Simulation summary

| Formula | Symmetry | Theory | Remark | Mixing energy relative to Ti2Pd5Cu and Re2Pd5Cu in the I4/mmm structure [meV per atom] |
|---|---|---|---|---|
| orthorhombic Cu2Pd10Re3Ti | Pmmm | BEEF-vdW | doubtful: it includes the strain energy of another functional's geometry | -6.655 |